DFT (PBEsol) run on Ca3Mg6SbP2As3 (space group P31m) finished: average volume per atom = 23.1 Å³ per atom
r2SCAN meta-GGA run on In2GeSiO7 (space group Cm, no. 8), Cd at the In position (CdIn), 1 of 6 replaced finished: unit cell dimension a = 6.707 Å, b-axis length = 8.763 Å, c-axis lattice parameter = 4.833 Å, average distance from the dopant site to its 6 nearest neighbors = 2.315 Å, relative change in volume per atom = 1.127 %
HSE06 hybrid DFT run on Cu2Al (space group P-3m1, no. 164), (10-10) surface, 14.2 Å slab finished: theoretical band gap E_g = 0.00 eV
DFT (PBEsol) run on SrRuPb2O6 (space group P21/c, no. 14), (001) surface, 16.6 Å slab finished: net magnetization = 0.13 μB/atom
r2SCAN meta-GGA run on Y4SbAsSe2 (space group P2/m, no. 10), neutral As antisite on the Se site (AsSe) (site 1 of 2), 32-atom cell, chemical potentials of the pure elements finished: defect formation energy = 0.40 eV
DFT (PBEsol) run on Fe3RhPd2 (space group Cmmm, no. 65), (100) surface, 3.8 Å slab finished: average DOS within approximately ±0.2 eV of the Fermi level = 1.123 states/eV per atom, DOS spin polarization near E_F = -60.23 %, largest single-site spin moment (m_max) = 3.054 μ_B
DFT (PBEsol) run on tantalum disulfide (TaS2), Br at the S position (BrS) in a sheet, 1 of 24 replaced finished: work function Φ = 5.24 eV
PBEsol+DMFT run on galena (lead sulfide) (space group Fm-3m, no. 225), Pd at the Pb position (PdPb), 1 of 16 replaced finished: maximum PM-phase persistent d-shell moment = 0.507 μ_B, largest instantaneous d-shell magnetic moment = 0.933 μ_B